| formula | space group | system | functional | remark | result |
|---|---|---|---|---|---|
| BiAgTe2 | #166 | I at the Te position, on 1 of 14 sublattice sites | hybrid DFT (HSE06) | doubtful: it includes the strain energy of another functional's geometry | substitution energy 0.16 eV |
| La2NBi | #129 | - | r²SCAN+SOC | - | density of states within about 0.2 eV of the Fermi energy 0.095 states/eV per atom |
| ScSbTe | #62 | (010) face, 8.1-Å-thick slab | hybrid DFT (HSE06) | doubtful | electron affinity χ 4.60 eV |
| SrCa3Zn2 | P4mm | (110) surface, 10.5 Å film | DFT-PBEsol | - | WF 2.92 eV |
| KRbC2 | #62 | - | DFT-PBEsol | without LO-TO splitting | highest phonon wavenumber at q = 0 (without LO–TO splitting) 1838 cm⁻¹ |
| TiSrF6 | #225 | (001) face, 12.8-Å-thick slab | PET-MAD-S 1.6 (machine-learned potential) | - | surface formation energy 0.32 J/m^2 |
| Ir2GdSi2 | #139 | - | PBEsol+SOC | not the ground state | magnetic moment 1.40 μB per atom |
| Cr6TiHfC4N4 | #2 | - | DFT (r2SCAN) | - | volume 8.9 Å3/atom |
| RuIrCu | P4/nmm | (101) surface, 10.4 Å film | DFT (r2SCAN) | - | surface formation energy 2.68 J/m^2 |
| orthorhombic W3In2O12 | - | - | hybrid DFT (HSE06) | - | theoretical electronic band gap 6.20 eV |
| TaHf2S4Te2 | #156 | Sb at the Te position (next to 3 Ta), on 1 of 8 sublattice sites | DFT (LDA) | - | density of states within about 0.4 eV of the Fermi energy 0.354 states/eV per atom |
| Ga4FeSr | #51 | Ge at the Ga position (4-fold site), on 1 of 16 sublattice sites | DFT (r2SCAN) | doubtful: a label or description may not fit the structure that was computed | average distance from the dopant site to its 2 nearest neighbors 2.260 angstrom |